According to DFT-PBEsol, AlGaPAs in No. 115 (superlattice with 4/4 periodicity) has an effective mass of electrons of 0.33 m_e.
At the DFT-PBEsol level, rhombohedral LaAlO3 in R-3c (remark: doubtful) shows a hole effective mass (harmonic mean over directions) of 1.614 m_e.
According to PBE+D3(BJ), a 2D form of BiSbTe3 (180°-twisted bilayer with Te directly above non-interfacial Te) has an a of 4.296 Å, a mean nearest-neighbour (NN) spacing of 3.055 Å, a vertical distance between the top and bottom atoms of 17.78 Å and a center-to-center interlayer distance of 10.28 Å.
According to PBE0@PBE, a 2D form of Si3H (parallel bilayer, H-on-Si stacking) has an ionization energy of 5.30 eV.
According to DFT-PBEsol, InGaSeS in No. 6 (superlattice with 1/1 periodicity) has an average distance from S to its 3 nearest neighbors of 2.477 Å and an average distance from Se to its 3 nearest neighbors of 2.582 Å.
At the GFN1-xTB (tight binding) level, InGaPAs in No. 115 (superlattice with 2/2 periodicity) shows a Hill-averaged shear modulus G_H of 26.20 GPa, a Hill-averaged Young's modulus of 69.46 GPa, a c11 of 105.6 GPa, a c12 of 38.52 GPa, a c13 of 54.48 GPa and a c33 of 90.89 GPa.
According to DFT-PBE, NbTiGe2 in No. 47 has a density of states within about 0.4 eV of the Fermi energy of 0.578 states/eV per atom.
According to DFT-PBE, Cu6GaSn in No. 164 (superlattice with 2/2 periodicity) has a cell volume per atom of 13.7 Å^3/atom.